Calculated properties

Compound & Symmetry & Case & Method & Remark & Substitution energy [eV] \\
\hline
dicalcium aluminate (Ca2Al2O5) & Ima2, #46 & Ag substitutional on Ca, substituted fraction x = 1/8 & GGA-PBEsol & - & 7.05 \\
skutterudite IrP3 & Im-3 & Pb substituting for P, 1 in 24 & r²SCAN & - & 3.09 \\
ScSiGeTaO8 & I-4m2, #119 & Zr substitutional on Ta, substituted fraction x = 1/4 & SevenNet-l3i5+D3(BJ) (machine-learned potential) & - & -0.21 \\
Sc5Pd2Au & I4/mcm, #140 & Zr substitutional on Sc (12-fold site), substituted fraction x = 1/20 & r²SCAN-L & doubtful: it includes the strain energy of another functional's geometry & 0.47 \\
Sr2InSn & P2_1/m, #11 & Ca substitutional on Sr (next to 4 In and 3 Sn), substituted fraction x = 1/16 & GGA-PBEsol & - & 0.07 \\
TiSiC2 & P6_3mc, #186 & Ga substitutional on Si, substituted fraction x = 1/8 & r²SCAN+rVV10 & doubtful: it includes the strain energy of another functional's geometry & 2.16 \\
Fe-langasite Sr3Fe3Si2SbO14 & - & Mn substitutional on Fe, substituted fraction x = 1/6 & GGA-PBEsol & not the ground state; doubtful: two programs disagree under PBEsol & -0.96 \\
In6P5As & Pm, #6 & Se substitutional on As, substituted fraction x = 1/4 & GGA-PBEsol & doubtful & -0.16 \\
NaCa3RuO6 & R-3c & Mn substituting for Ru, 1 in 4 & r²SCAN+rVV10 & not the ground state & -1.72 \\
2H-tungsten disulphide & - & Au substitutional on W, substituted fraction x = 1/8 & OFR2 & doubtful: it includes the strain energy of another functional's geometry & 6.32 \\
Ca6Sn2NF & I4/mmm, #139 & Ge substitutional on Sn, substituted fraction x = 1/6 & PET-OMat-S (machine-learned potential) & - & 0.48 \\
La3Te2S & P-3m1 & Br substituting for Te, 1 in 8 & r²SCAN+SOC & doubtful: it includes the strain energy of another functional's geometry & 0.46 \\
ordered In0.75Al0.25As0.75Sb0.25 & Pmm2, #25 & P substitutional on Sb, substituted fraction x = 1/4 & GGA-PBEsol & - & -0.52 \\
Cr & Pm-3n & Y substituting for Cr (12-fold site), 1 in 32 & PET-OMat-S (machine-learned potential) & - & 4.32 \\
IGZO (InGaZnO4) & R3m, #160 & Be substitutional on Zn, substituted fraction x = 1/7 & r²SCAN & - & -1.84 \\
wurtzite InN & P63mc & F substituting for N, 1 in 18 & GGA-PBEsol & doubtful & -1.82 \\
GaB4P4Sb & I-4, #82 & Si substitutional on P, substituted fraction x = 1/16 & r²SCAN & - & 1.65 \\
Y4C2Te & P21/m & I substituting for Te, 1 in 4 & PET-OMAD-S (machine-learned potential) & - & 0.86 \\
NiV2Se6 & C2/m, #12 & S substitutional on Se (site 2 of 3), substituted fraction x = 1/18 & r²SCAN+D3(BJ) & - & -0.42 \\
Cu2SnTe3 & Cm & Bi substituting for Cu, 1 in 10 & r²SCAN+SOC & doubtful: it includes the strain energy of another functional's geometry & 1.76 \\
YTa3N6 & P2_1/m, #11 & P substitutional on N (site 6 of 6), substituted fraction x = 1/24 & GGA-PBEsol & - & 3.55 \\
ZrCuGeAs & P4/nmm, #129 & Ni substitutional on Cu, substituted fraction x = 1/8 & MACE-MPA-0 (machine-learned potential) & - & -0.36 \\
Fe2Pd3Ni3 & Pmmm, #47 & Pt substitutional on Ni (site 2 of 3), substituted fraction x = 1/12 & GGA-PBEsol & - & -0.18 \\
SrBi2O4 & R-3m, #166 & Sn substitutional on Bi, substituted fraction x = 1/8 & HSE06+D3(BJ) & doubtful: it includes the strain energy of another functional's geometry & -0.30 \\